Simulation summary

We ran r2SCAN on N on O's site in anatase TiO2 [I41/amd] (net spin 0 μB at charge +1 and 1 μB at charge 0, in a metastable form at charge +1) (remark: one charge is never the lowest (negative U); a lower electronic state was found) and found that its mass-weighted atomic displacement between the relaxed +1 and 0 charge states is 1.52 amu^½ Å and its largest shift in atomic position between the relaxed +1 and 0 charge states is 0.13 Å.
When gaseous SeMe(tBu) (name: (tert-butyl)(methyl)selenium) is calculated with ωB97X-D3(BJ), the net atomic charge of selenium in the Hirshfeld scheme is -0.02 e, the q_Hirshfeld(CH₃) is 0.00 e and the Hirshfeld charge of the tBu ligand is 0.01 e.
We ran r²SCAN on r²SCAN+rVV10 geometries on a C atom (bonded to N and 3 C; one of 2 alike) of intact adsorbed Mo(NtBu)2(NMe2)2 on bare Cu(111) (coverage 0.67 per nm²) and found that its ground-state Bader charge of C is 0.40 e, its C Bader charge (core-hole state, incl. hole charge) is -0.68 e, its core-hole-induced increase in the adsorbate's Bader electron count (overestimates CT) is 0.58 and its max–min spread in initial-state C 1s chemical shifts among like atoms is 0.31 eV.
We ran HSE06 on a Bi dopant on a Hf site in baddeleyite-type HfO2 (charge 0, spin 1/2, about C1 symmetry, nucleus: O with 3 Hf at 2.15 to 2.22 Å, 1 Bi at 2.26 Å and 1 O at 2.47 Å, 2.26 Å from the atom with the most spin) (remark: this charge is never the stable one) and found that its isotropic hyperfine parameter a for ¹⁷O is -59.0 MHz, its ¹⁷O dipolar hyperfine coupling T (A∥ = a_iso + 2T) is -22.5 MHz, its ¹⁷O quadrupole coupling constant is -2.33 MHz, its asymmetry parameter η is 0.19, its atomic spin population (Voronoi partitioning) is 0.134 electrons and its integrated s spin density inside the atomic PAW sphere is 0.008 electrons.
We ran r²SCAN ΔSCF on HSE06 geometries on an In atom (bonded to 1 N at 2.10 Å and 4 O at 2.14 to 2.18 Å; bonded to the added N; 0.1 Å into the amorphous InGaZnO4 from the interface) at an O vacancy with added N (charge 0; spin moment 1 μB; 1.8 Å into the amorphous SiO2 from the interface) in a stack of SiO2 on InGaZnO4 (both amorphous, model 2) (remark: atoms' shifts narrowly missed their lab check; one small model of the interface; the mean of any spin-split line) and found that its In 3d XPS peak shift toward higher binding energy from the average position inside the amorphous InGaZnO4 before the defect is introduced is -0.03 eV.
We ran r2SCAN on an In atom (bonded to 6 O; 3.68 Å from the defect) at an O vacancy with one H 3.8 Å away (charge -1; as H on metal; the missing O was bonded to 3 In and 1 Zn; the metals nearest to the vacant site are Zn at 1.8 Å, In at 1.8 Å, In at 2.2 Å, Zn at 2.9 Å and In at 3.2 Å) in amorphous In-Zn oxide (In:Zn = 2:1) (remark: not checked against measurements; a learned potential made the glass; it may ionize in a larger cell; metals trap two of the electrons, and in HSE06 such forms are almost never as stable as charge +1; without the cell's charged background, about 0.2 eV higher per unit of positive charge; with the core hole its sign may differ) and found that its initial-state indium 1s core-electron binding energy minus its mean value in the film without defects is 0.00 eV and its initial-state In 1s core-level binding energy shift relative to the same atom in the defect-free structure is 0.04 eV.
When the gas-phase dissociation WCl5(NEt2)⁺ → WCl5 + NEt2⁺ (rearranged) is calculated with ωB97M-V//ωB97X-D3(BJ) (remark: not checked against measurements; the ion is at best metastable), the dissociation energy at 0 K is -1.60 eV.
We ran rev-vdW-DF2 on an ordered monolayer of the carboxylic acid C7H5F9O2 (R-COOH → RCOO* + H*, R = 1H,1H,2H,2H-perfluorohexyl, H* on a surface anion) on unpassivated (10-10) face of wurtzite ZnO (1.99 molecules per nm², 1 per cell) (remark: this kind of calculation missed its lab check) and found that its monolayer thickness (top atom of the uncoated surface to top atom of the molecules, excluding H) is 5.4 Å.
When an In atom (bonded to 5 O; 2.57 Å from the defect) at interstitial H (charge +1; as a hydroxyl; nearest metals In at 2.4 Å, In at 2.6 Å, In at 2.7 Å, In at 2.9 Å and In at 3.0 Å) in amorphous In2O3 is calculated with LAK on r²SCAN geometries (remark: such values missed their lab check, which had only other elements; a learned potential made the glass), the ¹¹⁵In C_Q is -238 MHz.
When atomic F adsorbed on bare diamond(100), with symmetric dimers (2×1) (coverage 0.99 per nm²) is calculated with r²SCAN+rVV10, the surface deformation energy is 0.34 eV and the interaction energy of the deformed adsorbate and surface is -4.91 eV.
When interstitial B in rhombohedral ZnInGaO4 [R3m] (ordered model, charge +3, no free-carrier scattering, 1e20 defects/cm³, averaged over directions) is calculated with PBEsol (partly with r²SCAN force constants) + T-matrix and Boltzmann transport (remark: the same calculation in r2SCAN missed its lab check on dopants that give free carriers; the defect's scattering is probably a little low; the real, disordered material conducts heat much less well), the κ_lat at 300 K with boundary scattering (L = 20 nm) is 3.96 W/mK, the κ_lat at 300 K with boundary scattering (L = 100 nm) is 5.72 W/mK and the κ_lat at 300 K with boundary scattering (L = 1000 nm) is 8.44 W/mK.
When a Ga atom (neighbours O at 1.80, 1.86 and 1.87 Å; nearest metal Zn at 2.62 Å; 2.28 Å from the defect) with the most spin in its sphere at an O vacancy holding one H (charge 0; as H on metal; the missing O was bonded to 2 Ga and 2 Zn; nearest metals Zn at 2.0 Å, Zn at 2.1 Å, Ga at 2.1 Å, Ga at 2.3 Å and Zn at 3.1 Å) in amorphous In-Ga-Zn-O (In:Ga:Zn = 1:3:6) is calculated with LAK on r²SCAN geometries (remark: a learned potential made the glass; this form is never the stable one in HSE06), the local s spin magnetization inside the PAW sphere is 0.073 electrons, the p-electron spin moment of the atom within its PAW sphere is 0.102 electrons and the d-projected spin population within the atomic PAW sphere is 0.011 electrons.
When N on O's site next to N on O's site in α-quartz GeO2 [P3121] (charge -1, spin 1/2, about C1 symmetry, nucleus: N with 2 Ge at 1.81 Å, part of the defect and with the most spin) is calculated with r²SCAN on HSE06 geometries (remark: this charge is never the stable one), the e²Qq/h (¹⁴N) is -3.70 MHz and the atomic spin population (Voronoi partitioning) is 0.826 electrons.
When an As dopant on a N site adjacent to an As dopant on a N site in GaN (net spin 0 μB at charge +2 and 1 μB at charge +1) is calculated with HISS (remark: such values missed their lab check), the E_rel (q = +2, from the q = +1 geometry) is 0.94 eV, the Huang–Rhys factor in charge state +2, starting from the geometry of charge state +1 is 33, the ħΩ (charge +2, +2/+1 configuration coordinate) is 26 meV, the E_rel (q = +1, from the q = +2 geometry) is 1.12 eV, the Huang–Rhys factor in charge state +1, starting from the geometry of charge state +2 is 45 and the ħΩ (charge +1, +2/+1 configuration coordinate) is 23 meV.
When the aqueous oxidation of the Ge-Ge bond of GeH3-GeH3 (a cluster model of germanium) by H2SO5 (3 further explicit waters, etchant at 1 mol/L, its parts already together, one-step oxidation) is calculated with PBE0-D3(BJ)/SMD//B3LYP-D4 (remark: this method missed its lab check; the change with temperature is unreliable; B3LYP-D4 and ωB97M-V disagree, so the saddle may be misplaced; ωB97M-V's barriers for Ge and SiGe are far above those from measured etch rates), the log10 of the per-bond transition state theory rate in s⁻¹ at 80 °C with 1 M preformed etchant complex is -6.6 and the log10 of the per-bond transition state theory rate in s⁻¹ at 130 °C with 1 M preformed etchant complex is -5.2.
We ran transition-state theory on PBEsol with r²SCAN+rVV10's prefactor on Bi/Al(111) (single adatom, B step, triangular microfacet) (remark: the same calculation in r2SCAN+rVV10 missed its lab check on barriers; only a scale, as the barrier is under 3 kT) and found that its terrace diffusion hop rate per path at 400 °C is 9.7e+10 s⁻¹.
When an antiparallel bilayer of CdI2-type PbBr2 with AbC AcB stacking (sites lettered from the bottom, anions in capitals) is calculated with rev-vdW-DF2 with spin-orbit coupling (remark: not checked against measurements), the atom-averaged electrostatic potential of the upper layer minus that of the lower layer is -24.6 mV.
When a C atom (bonded to 2 H, O and C; one of 3 alike) of intact adsorbed (3-aminopropyl)triethoxysilane on surface-hydroxylated m-ZrO2(-111) (4.5 OH_br/nm²) (coverage 0.75 per nm²) is calculated with HSE06 ΔSCF on r²SCAN+rVV10 geometries (remark: its lab check passed, but had no case like this; a bond of the surface opens), the C 1s core-level binding energy (CLBE, from the surface's pre-adsorption vacuum level, aligned to one measured peak) is 291.72 eV.
We ran HSE06 on a B dopant on a C site adjacent to a N dopant on a C site in 3C-SiC [F-43m] (3C polytype, charge +1, spin 1/2, about Cs symmetry, nucleus: Si with 4 C at 1.88 to 1.90 Å, 4.76 Å from the atom with the most spin, mean of 2 alike) and found that its atomic spin population (Voronoi partitioning) is 0.012 electrons, its atomic p spin population ρ_p (PAW sphere) is 0.007 electrons and its d-orbital spin population in the atom's PAW sphere is 0.003 electrons.
When an O atom (bonded to 3 Ga; to 1 In and 3 Ga without the defect; 2.37 Å from the defect) at an O vacancy holding two H (charge +2; as one H on metal and a hydroxyl; the missing O was bonded to 3 Ga; nearest metals Ga at 2.0 Å, Ga at 2.1 Å, Ga at 2.3 Å, Ga at 2.8 Å and Ga at 3.1 Å) in amorphous indium-gallium oxide (1:2 In:Ga) is calculated with r2SCAN (remark: such values missed their lab check; a learned potential made the glass), the oxygen-17 quadrupolar coupling C_Q is 5.01 MHz and the electric field gradient asymmetry parameter is 0.62.
We ran RPBE//r²SCAN+rVV10 on the etch step (*Ge)(*Si)(*SiF)GeF + HF(g) → (*Ge)(*SiF)GeF2 + *SiH (HF breaking the Ge-Si back bond) on (2×1) Si0.5Ge0.5(100) with one fluorine atom chemisorbed on each atom of the surface dimers (at the Ge that starts bonded to F at 1.75, Si at 2.40, Si at 2.47 and Ge at 2.44 Å, whose 2.40 Å bond breaks, 1.22 nm² cell) (remark: not checked against measurements; one random arrangement of the alloy) and found that its reactant adsorption energy (negative if bound) is -0.13 eV and its E(product) − E(separated reactants) is 0.40 eV.
When cubic HfN [Fm-3m] (in shear on (111) along [11-2], other stresses relaxed) is calculated with r2SCAN (remark: past the first instability in r2SCAN), the min. Hf-N distance at max. stress (neighbors defined at zero strain) is 2.04 Å and the max. Hf-N interatomic distance at max. stress (zero-strain neighbor list) is 2.66 Å.
When gaseous PbOCl2 (name: dichlorooxolead) is calculated with G0W0@ωB97X-D3(BJ)//ωB97X-D3(BJ) (remark: not checked against measurements), the vertical ionization energy from occupied level 2 (counted from the HOMO, degenerate levels as one) is 12.2 eV, the vertical ionization energy from occupied level 3 (counted from the HOMO, degenerate levels as one) is 12.3 eV, the vertical ionization energy from occupied level 4 (counted from the HOMO, degenerate levels as one) is 12.6 eV, the vertical ionization energy from occupied level 5 (counted from the HOMO, degenerate levels as one) is 13.1 eV, the vertical ionization energy from occupied level 6 (counted from the HOMO, degenerate levels as one) is 13.2 eV and the vertical ionization energy from occupied level 7 (counted from the HOMO, degenerate levels as one) is 13.7 eV.
When an intermediate in the gas-phase exchange of ligands between WHF5 and AlH3 to give WH2F4 and AlH2F (singlet, with both the old and the new bonds) is calculated with r²SCAN-D4//ωB97X-D3(BJ) (remark: not checked against measurements), the relative enthalpy ΔH at 298 K (isolated reactants taken as zero) is -171.8 kJ mol⁻¹.